Computed values

diffusion of the Si vacancy along the coincidence interface of Si-terminated NiSi2(111) with N-terminated TiN(111), surface cell ratio 7:12, misorientation 10.9°, ε1 = -2.8% and ε2 = -2.8% in TiN | RPBE (remark: the same calculation in r2SCAN missed its lab check; an idealized interface) | segregation energy from the same defect in bulk NiSi2 (negative if bound) -0.22 eV
diffusion of the interstitial C along the Σ11 (113)[1-10] symmetric tilt grain boundary in fluorite NiSi2 | PBEsol (remark: not checked against measurements; some host atoms leave their sites in the lowest form) | segregation energy from the same defect in bulk NiSi2 (negative if bound) -2.03 eV